alpha-TeO2
functional: HSE06
magnetic moment per atom: 0.00 μ_B/atom

CoBe3 (Immm)
functional: r2SCAN
magnetic moment per atom: 0.00 μ_B/atom

TiTa4Re11 intermetallic (Pm-3m)
functional: r2SCAN
magnetic moment per atom: 0.00 μ_B/atom

scandium gallium aluminum nitride Sc7GaAl24N32 (Cmm2)
functional: r²SCANh
magnetic moment per atom: 0.00 μ_B/atom

Gd2Mo3O12 (C2/c)
functional: r2SCAN
remark: the magnetic order is undecided
magnetic moment per atom: 0.82 μ_B/atom

CaHfTeO6 (P312)
functional: r2SCAN
magnetic moment per atom: 0.00 μ_B/atom

Zn4CoSn3P16O48 (P1)
functional: r2SCAN
remark: the magnetic order is undecided
magnetic moment per atom: 0.04 μ_B/atom

Ti4Cu2In5 intermetallic (P2/m)
functional: r2SCAN
magnetic moment per atom: 0.00 μ_B/atom

Ti4CrBi2 (I4/mcm)
functional: r2SCAN
magnetic moment per atom: 0.03 μ_B/atom

Y2Ni9Ga intermetallic (Cmmm)
functional: r2SCAN
magnetic moment per atom: 0.16 μ_B/atom

lithium aluminum chromium oxide Li3Al2CrO6 (C2/m)
functional: r2SCAN
magnetic moment per atom: 0.00 μ_B/atom

Ta5Mo2 intermetallic (I4/mmm)
functional: r2SCAN
magnetic moment per atom: 0.00 μ_B/atom

sodium lithium cadmium oxide NaLiCdO2 (P3m1)
functional: r2SCAN
magnetic moment per atom: 0.00 μ_B/atom

zirconium tin nitride Zr3SnN (Pm-3m)
functional: r2SCAN
remark: the magnetic order is undecided
magnetic moment per atom: 0.38 μ_B/atom

Ca8Cr7AsF40 (P-1)
functional: r²SCAN+U
remark: the magnetic order is undecided
magnetic moment per atom: 0.05 μ_B/atom

lanthanum gallium aluminum boride La2Ga6AlB (P-3m1)
functional: r2SCAN
magnetic moment per atom: 0.00 μ_B/atom

niobium nickel telluride NbNi6Te2 (I-4m2)
functional: r2SCAN
magnetic moment per atom: 0.00 μ_B/atom

Cr11Si24S (F222)
functional: r²SCANh
magnetic moment per atom: 0.00 μ_B/atom

Sr24AlSb8O3(BO3)7 (P-6m2)
functional: r²SCANh
magnetic moment per atom: 0.00 μ_B/atom

Ba2GaHP4O14 (P-1)
functional: r²SCAN+rVV10
magnetic moment per atom: 0.00 μ_B/atom

yttrium zirconium nitride Y2ZrN3 (C2/m)
functional: r2SCAN
magnetic moment per atom: 0.00 μ_B/atom

LiSbF4 (P2_13)
functional: r²SCAN+rVV10
magnetic moment per atom: 0.00 μ_B/atom

strontium nickel silicide Sr3Ni3Si7 (Amm2)
functional: r2SCAN
magnetic moment per atom: 0.00 μ_B/atom

GdLuI6 (R3)
functional: r²SCAN+rVV10
remark: the magnetic order is undecided
magnetic moment per atom: 0.88 μ_B/atom